Calculated properties

Cs2TiO3 (Cmcm, No. 63) | r2SCAN+rVV10 | density 4.38 g/cm³ | energy above competing phases 23 meV/atom | cohesive energy 5.16 eV/atom
Pt2CuGa (P4/mmm) | DFT-r2SCAN | density 15.56 g/cm³ | energy above competing phases 6 meV/atom | cohesive energy 5.04 eV/atom | states at Fermi level 0.19 per eV per atom